Simulation summary

Q: What does r²SCAN+rVV10 give for C7H8N2O2 (space group P-1)?
A: The hole mass (at 18° from a) is 1.7 m_e and the hole mass (at 13° from [111]) is 6.4 m_e.

Task: estimate the r²SCAN+rVV10 result for C3H5ClCu2N4S (space group C2/c).
Answer: hole mass (at 15° from the normal to the ab plane) 14 m_e and hole mass (at 15° from a) 44 m_e